Calculated properties

HSE06 (partly with r2SCAN force constants) + T-matrix and Boltzmann transport predicts that nitrogen substituting for oxygen in corundum-type gallium sesquioxide (1E20 defects/cm3 of charge +5, N shifted off its lattice site (interstitial-like, adjacent vacancy), no phonon scattering by carriers, direction-averaged) (remark: the same calculation in r2SCAN missed its lab check on dopants that give free carriers; the defect's scattering is probably a little low) has a lattice thermal conductivity at room temperature with defect scattering from force-constant changes only of 9.44 W/mK.
r2SCAN meta-GGA gives Mo on In's site next to interstitial O in bixbyite In2O3 in Ia-3 (charge +3, on the In site with 6 O at 2.13 to 2.23 Å) (remark: such values missed their lab check) an O 1s binding energy shift relative to defect-free bulk in the initial-state approximation (single atom 2.9 Å from the defect centre) of 1.87 eV, an O 1s binding energy shift relative to defect-free bulk in the initial-state approximation (single atom 3.5 Å from the defect centre) of 1.01 eV, an O 1s binding energy shift from the defect-free crystal in the initial-state approximation, for one atom 3.6 Å from the defect centre (lower value of 2 site types at this distance) of 0.85 eV, an O 1s BE(defective) − BE(pristine), initial state only, single atom, higher-valued of 2 kinds of site at 3.6 Å from the defect centre of 0.91 eV and an O 1s binding energy shift relative to defect-free bulk in the initial-state approximation (single atom 4.0 Å from the defect centre) of 1.12 eV.
PBEsol on HSE06 geometries gives a defect pair of a substitutional bismuth impurity and the silicon self-interstitial in elemental silicon-I (charge 0, spin 1/2, about Cs symmetry, nucleus: Si with 4 Si at 2.32 to 2.37 Å, 5.11 Å from the atom with the most spin, mean of 2 alike) (remark: the isotropic part lacks core polarization) an isotropic ²⁹Si hyperfine parameter A_iso of -40.3 MHz and an anisotropic ²⁹Si hyperfine constant b (A∥ = a + 2b) of -2.40 MHz.
G0W0@ωB97X-D3(BJ)//ωB97X-D3(BJ) gives gaseous Cu(acac)(C2H4) (name: (acetylacetonato)(ethylene)copper) (remark: not checked against measurements) an ionisation energy of occupied level 25, counted from the highest, degenerate levels grouped of 24.3 eV, an ionisation energy of occupied level 26, counted from the highest, degenerate levels grouped of 24.9 eV and an ionisation energy of occupied level 27, counted from the highest, degenerate levels grouped of 31.0 eV.
r2SCAN+rVV10//rev-vdW-DF2 predicts that the surface reaction cyclo[C(O)CCHCHCHCCHCH](a) → CHCHCCHCHCHCCO(a) on the Rh(100) facet (remark: the same calculation in rev-vdW-DF2 missed its lab check) has a reaction barrier measured from the adsorbed reactant of 0.91 eV.
RPBE//rev-vdW-DF2 gives IrCl(CO)3 adsorbed on Si-terminated IrSi(011) (b < a < c) precovered with 7.6 I nm⁻² (cell cross-section 1.57 nm^2) (remark: the same calculation in rev-vdW-DF2 missed its lab check on clean surfaces; an adsorbed state may be short-lived; it may split as it lands; it binds differently on the clean surface) a change in adsorption energy relative to the clean surface (positive = weaker binding) of 1.88 eV.
HSE06 hybrid DFT gives a single Si vacancy in the near-interface region of Si4O5N2 on (001)-oriented Si (7.7 Å on the Si side of interface 1, site bonded to 4 Si atoms) (remark: one site in one model) a net spin moment of the cell at charge +2 of 0.00 μ_B and a shortest Si-Si distance across the vacancy in charge state +2 of 2.99 Å.
HSE06 on r2SCAN geometries gives an In atom (bonded to 6 O; to 5 O without the defect; 3.99 Å from the defect) at an O vacancy holding two H (charge 0; as two H on metals; the missing O was bonded to 4 In; nearest metals In at 2.1 Å, In at 2.2 Å, In at 2.5 Å, In at 2.5 Å and Ga at 3.6 Å) in amorphous indium gallium zinc oxide with an atomic ratio of In:Ga:Zn = 3:1:2 (remark: such values missed their lab check, which had only other elements; a learned potential made the glass) a quadrupole coupling constant C_Q of ¹¹⁵In of -396 MHz.
rev-vdW-DF2 predicts that the band of the O-H stretch of OH bonded to Al (one mode per cell) at the reacting site after the step Al-O-H* + HfCl4 → Al-O-HfCl3* + HCl (earlier: AlMe3 monomer binds at O-H and loses Me as CH4, then H2O replaces the grafted group's Me with OH, releasing CH4 (twice)) on (101)-oriented alpha-cristobalite SiO2 with 4.9 Q3 Si-OH surface sites per nm² (supercell cross-section 1.6 nm²) (remark: such values missed their lab check in r2SCAN+rVV10; the product may have lower forms) has a harmonic wavenumber of 3760 cm⁻¹.
G0W0@ωB97X-D3(BJ)//ωB97X-D3(BJ) gives gaseous LaCl3(py) (name: trichloro(pyridine)lanthanum) (remark: not checked against measurements) an ionisation energy of occupied level 13, counted from the highest, degenerate levels grouped of 19.1 eV, an ionisation energy of occupied level 14, counted from the highest, degenerate levels grouped of 21.9 eV, an ionisation energy of occupied level 15, counted from the highest, degenerate levels grouped of 22.6 eV, an ionisation energy of occupied level 16, counted from the highest, degenerate levels grouped of 23.2 eV, an ionisation energy of occupied level 17, counted from the highest, degenerate levels grouped of 25.6 eV and an ionisation energy of occupied level 18, counted from the highest, degenerate levels grouped of 26.0 eV.
r2SCAN meta-GGA gives vacancy-assisted beryllium migration in molybdenum monocarbide in P-6m2, hexagonal (substituting for C, as a complex with a vacant C site) (remark: this method missed its lab check) a Q at fixed vacancy concentration of 2.09 eV.
PBEsol ΔSCF on r2SCAN+rVV10 geometries predicts that a surface Al atom (bonded to 6 O; 0.7 Å below the adsorbate-free surface's top heavy atom) beside reacted SF4 (split into F3S (on O) and F (on Al)) on clean α-Al2O3(0001) (adsorbed at an areal density of 0.73/nm²) (remark: its lab check passed, but had no case like this; its calibration, in a metal, may not carry over; other products may be lower) has an Al 2p3/2 binding energy (referenced to the vacuum level of the adsorbate-free surface, calibrated to one measured line) of 78.34 eV.
PBEsol + Kubo-Greenwood gives randomly placed V atoms on Ti sites in TiSi2 in Fddd (11.9 per 100 lattice sites, or 36% of the Ti sites, atoms at rest, averaged over directions) (remark: the extrapolation to zero broadening is over 20% unsure) a residual resistivity ρ0 of 38.7 μΩ-cm and a residual resistivity per unit defect concentration of 3.3 μΩ cm per % of sites.
rev-vdW-DF2 gives the band of the skeletal bend at Hf bonded to five O (mixed with the Hf-O stretch of O bonded to C and two Hf; 2 modes per cell) at the reacting site after the step O-H* + Hf(OMe)4 → O-Hf(OMe)3* + MeOH on (-111) facet of monoclinic HfO2 hydroxylated to 2.3 terminal and 2.3 bridging OH sites per nm² (supercell cross-section 1.3 nm²) (remark: such values missed their lab check in r2SCAN+rVV10; the product may have lower forms; less sure, as it couples to atoms that were held) an intensity-weighted band center in the harmonic approximation of 325 cm⁻¹.
r2SCAN+rVV10 predicts that orthorhombic antipolar ZrO2 (space group No. 61, Pbca) containing silicon on 6.25% and tin on 6.25% of its cation sites (stress-free, Zr28Si2Sn2O64 SQS supercell, one configuration) has a volume per cation of 33.19 Å³.
binary-encounter-Bethe (BEB) theory on G0W0 levels//ωB97X-D3(BJ) predicts that gaseous MoCl2(OH) (name: dichloro(hydroxo)molybdenum) (remark: not checked against measurements) has an electron-impact TICS at 10 eV of 0.126 Å², an electron-impact TICS at 12 eV of 0.516 Å², an electron-impact TICS at 15 eV of 2.43 Å², an electron-impact TICS at 20 eV of 5.78 Å², an electron-impact TICS at 30 eV of 10.1 Å² and an electron-impact TICS at 50 eV of 13.4 Å².
r2SCAN meta-GGA predicts that an O atom (bonded to 2 Ga and 1 Zn at 1.85 to 2.02 Å) in non-crystalline Ga-Zn oxide of metal composition Ga:Zn = 1:2 (quenched sample no. 6, free of defects) (remark: such values missed their lab check; a learned potential made the glass) has a NQCC C_Q for ¹⁷O of 5.09 MHz and a η (EFG) of 0.23.
DD-r2SCAN gives osmium substituting for tin in rutile tin(IV) oxide (total magnetic moment 0 μB for q = +2 and 1 μB for q = +1, metastable configuration at q = +1) (remark: a lower electronic state was found; such barriers missed their lab check, and real ones can be far lower) a classical electron trapping barrier from configuration-coordinate potential energy curves, defect charge +2 before capture of 0.73 eV, an electron capture barrier from Marcus theory (initial charge state +2) of 0.76 eV, a classical hole capture barrier at charge +1 from the configuration coordinate diagram of 0.10 eV and a ΔEb for h⁺ capture (Marcus), initial charge state +1 of 0.08 eV.
r2SCAN meta-GGA predicts that interstitial hydrogen near the interface between Si2N2O and Si(001) (depth 5.6 Å in Si (interface 1), bonded to 2 Si in charge state +1 and to 1 Si in charge state -1) (remark: one site in one model; its depth differs with its charge; the same calculation in HSE06 missed its lab check) has an effective Hubbard correlation energy U of the defect at charge 0 of -0.12 eV.
HSE06 ΔSCF on r2SCAN+rVV10 geometries gives a surface Si atom (bonded to 3 N, and to O of the adsorbate; 0.3 Å below the adsorbate-free surface's top heavy atom; Si-N 1.62 to 1.80 Å, Si-adsorbate O 1.71 Å) beside intact adsorbed Mo(CO)6 on clean β-Si3N4(0001) surface (adsorbed at an areal density of 0.67/nm²) (remark: its lab check passed, but had no case like this; the surface is metastable, as it has a lower form; at best metastable, as a reacted form is lower) a Si 2p3/2 binding energy (referenced to the vacuum level of the adsorbate-free surface, calibrated to one measured line) of 106.78 eV and an EB(Si 2p3/2) − EB(substrate Si 2p3/2) of -0.03 eV.
r2SCAN+rVV10 on rev-vdW-DF2 geometries gives an ordered monolayer of the carboxylic acid C13H26O2 (R-COOH → RCOO* + H*, R = dodecyl, H* on a surface anion) on unpassivated (0001) face of hexagonal La2O3 (coverage 4.99 molecules nm⁻², 2 per surface cell) (remark: not checked against measurements; includes a rearrangement of the surface) a reaction energy per molecule relative to the uncoated surface and gas-phase molecules (negative = favorable) of -2.77 eV.
ωB97X-D3(BJ) gives the product complex of the gas-phase protolysis RuOF4 + HN(CH3)2 → RuO(N(CH3)2)F3 + HF (multiplicity = 1) a ruthenium–fluorine distance for the bond that the reaction cleaves of 3.73 Å, a Ru-F Mayer bond order (bond broken by the reaction) of 0.00, a hydrogen–nitrogen distance for the bond that the reaction cleaves of 3.12 Å, a H-N Mayer bond order (bond broken by the reaction) of 0.00, a distance between the Ru and N atoms that become bonded in the reaction of 1.81 Å and a Ru–N Mayer BO (bond made in the reaction) of 1.25.
rev-vdW-DF2//r2SCAN+rVV10 gives the etch step CCl4(g) → CCl3 (on 2 Al) + Cl (on 1 Al), where the CCl3 is held only through its Cl, with no bond from its C to the surface (CCl4 breaking its C-Cl bond) on clean AlN(10-10) surface (supercell cross-section 0.93 nm²) (remark: not checked against measurements; a far lower form of the product probably exists) a backward barrier of 0.25 eV.
HSE06 on r2SCAN+rVV10 geometries gives Hf0.5Zr0.5O2:Ba (Pca2₁, 3.12% cation-site substitution, 1.56% of O sites vacant for charge balance) (Zr16Hf15BaO63 SQS supercell, one configuration, matched to the polar phase's (001) plane at +1% biaxial strain, own lowest-energy orientation) (remark: not checked against measurements) a calculated bandgap energy (counting any defect levels) of 5.40 eV.